{"compound": "gas-phase reaction HfCp2F2 → HfCp2F + F", "method": "CCSD(T)//PBE0-D3(BJ)", "remark": "not checked against measurements", "bond dissociation enthalpy at 298 K [kJ/mol]": 609.9}
{"compound": "gas-phase reaction Zr(NMe2)4(PH3) → Zr(NMe2)4 + PH3", "method": "r2SCAN-D4//PBE0-D3(BJ)", "remark": "not checked against measurements", "bond dissociation enthalpy at 298 K [kJ/mol]": 16.1}
{"compound": "gas-phase reaction MoI2 → MoI + I", "method": "PBE0-D3(BJ)", "bond dissociation enthalpy at 298 K [kJ/mol]": 246.8, "ΔS of reaction at T = 298 K and p = 1 bar [J/(mol K)]": 109}
{"compound": "gas-phase reaction TePhCl → TeCl + Ph", "method": "ωB97M-V//PBE0-D3(BJ)", "remark": "not checked against measurements; spin-orbit coupling is treated only roughly", "bond dissociation enthalpy at 298 K [kJ/mol]": 260.8, "Gibbs free energy of reaction at 298 K and 1 bar [kJ/mol]": 214, "Gibbs free energy of reaction at 500 K and 1 bar [kJ/mol]": 180, "Gibbs free energy of reaction at 700 K and 1 bar [kJ/mol]": 147}
{"compound": "gas-phase reaction ScF → Sc + F", "method": "PBE0-D3(BJ)", "remark": "not checked against measurements; a ground state's spin is unsure", "bond dissociation enthalpy at 298 K [kJ/mol]": 596.5, "ΔS of reaction at T = 298 K and p = 1 bar [J/(mol K)]": 111}
{"compound": "gas-phase reaction MoCl5(CO) → MoCl5 + CO", "method": "ωB97M-V//PBE0-D3(BJ)", "remark": "this method missed its lab check", "bond dissociation enthalpy at 298 K [kJ/mol]": 24.0, "Gibbs free energy of reaction at 298 K and 1 bar [kJ/mol]": -20, "Gibbs free energy of reaction at 500 K and 1 bar [kJ/mol]": -50, "Gibbs free energy of reaction at 700 K and 1 bar [kJ/mol]": -81}
{"compound": "the gas-phase reaction ScEtCl2 → ScCl2 + Et", "method": "ωB97M-V//PBE0-D3(BJ)", "remark": "not checked against measurements", "bond dissociation enthalpy at 298 K [kJ/mol]": 273.8, "Gibbs free energy of reaction at 298 K and 1 bar [kJ/mol]": 222, "Gibbs free energy of reaction at 500 K and 1 bar [kJ/mol]": 186, "Gibbs free energy of reaction at 700 K and 1 bar [kJ/mol]": 149}
{"compound": "the gas-phase reaction Pt(mmp)2 → Pt(mmp) + mmp", "system": "mmp: 1-methoxy-2-methyl-2-propoxo", "method": "CCSD(T)//PBE0-D3(BJ)", "remark": "not checked against measurements", "bond dissociation enthalpy at 298 K [kJ/mol]": 434.0}